Computed values

We ran LC-ωPBE-D3(BJ)/SMD//B3LYP-D4 on the aqueous cleavage of the Si-H bond of Si-H at a corner of a ten-atom cage cut from silicon and capped with H, as on a (111) face (a cluster model of silicon) by OH⁻ with N(CH3)4⁺ (associative mechanism, not the lowest pathway located, 3 additional explicit waters, preformed etchant complex at 1 mol/L) (remark: this method missed its lab check) and found that its Gibbs free energy barrier at 25 °C (largest rise from the reactants or any preceding minimum) is 81.7 kJ/mol.

We ran HSE06-D3(BJ) on r2SCAN+rVV10 geometries on SnSSe/SnS₂ heterobilayer (top/bottom) in AbC/BaC stacking, upper layer S-Sn-Se bottom to top (stacking order: bottom → top, anions: uppercase, in-plane lattices: strained to match) (remark: not checked against measurements; sensitive to the layer spacing, which this method didn't relax) and found that its relative energy ΔE (reference: AbC AcB stacking) is -4.15 meV per unit cell.

We ran RPBE on interstitial C next to a vacancy of V in VSi2 [P6222] (in a hole beside the vacant site) (remark: not checked against measurements) and found that its formation energy relative to that of off-center C on V's site is -0.67 eV, its relative formation energy of C (most stable site = 0) under extreme V-rich conditions, at which a native defect forms at no energy cost is 2.81 eV, its relative formation energy of C (most stable site = 0) under extreme Si-rich conditions, at which a native defect forms at no energy cost is 0.00 eV and its ΔEf relative to the most stable C site (midpoint chemical potentials) is 0.78 eV.

When Zn_Re in Re (rhenium) [P6₃/mmc, No. 194] is calculated with PBEsol on r2SCAN geometries (remark: not checked against measurements), the dissolution energy of Zn, referenced to bulk Zn is 0.80 eV.

When Mnᵢ in ordered PbZr₀.₅Ti₀.₅O₃ [R3m, No. 160] is calculated with r2SCAN with HSE06 band edges (remark: a lower state may be missing; less sure for a partly filled d or f shell; the host's gap is unsure), the (4+/3+) charge transition level above the VBM is 0.78 eV, the (4+/3+) charge transition level below the CBM is 3.10 eV, the (3+/2+) charge transition level above the VBM is 2.53 eV, the (3+/2+) charge transition level below the CBM is 1.35 eV, the (2+/1+) charge transition level above the VBM is 3.18 eV and the (2+/1+) charge transition level below the CBM is 0.70 eV.

When the band of the antisymmetric N-C stretch of CH3 bonded to N (one mode per cell) at the reacting site after the step SiMe3(NMe2) → SiMe3* + NMe2* on clean Ge(100)-p(2×2) with buckled dimers (in-plane cell area of 1.3 nm²) is calculated with rev-vdW-DF2 (remark: the product may have lower forms), the vibrational frequency in the harmonic approximation is 1157 1/cm.

When Fᵢ migration in sphalerite zinc telluride (path: the lowest for long-range travel, charge -1) is calculated with HSE (remark: not checked against measurements), the lowest principal value of the migration dipole tensor, P_saddle − ⟨P_ground⟩ with the ground state averaged over its orientations (positive when it dilates the lattice) is -3.4 eV, the middle principal value of the elastic dipole difference between the transition state and the orientational average of the ground state, positive for expansion is -3.1 eV and the largest eigenvalue of ΔPij = Pij(saddle) − ⟨Pij(ground state)⟩ averaged over orientations (positive for lattice expansion) is 5.4 eV.

When H_C in 4H-silicon carbide (4H polytype, C(k) site, charge -1, H relaxed away from the lattice site, without phonon scattering by free carriers, 1×10^20 defects/cm³, 300 K, single-mode RTA) is calculated with r2SCAN + T-matrix and Boltzmann transport (remark: this method missed its lab check on dopants that give free carriers; the defect's scattering is probably a little low; rough, as a distortion around the defect is nearly unstable), the frequency at which the cumulative κL reaches 50% of its total is 5.2 THz and the MFP at the 50% point of the phonon thermal conductivity accumulation function is 74 nm.